Calculated properties

- AlGa3Nb4Zr4 (space group Amm2): DFT (r2SCAN) (remark: doubtful: the cell and its end members may not have kept one structure) ΔH_mix relative to ZrNbGa (I4/mmm) and ZrNbAl (I4/mmm) 0.779 meV atom⁻¹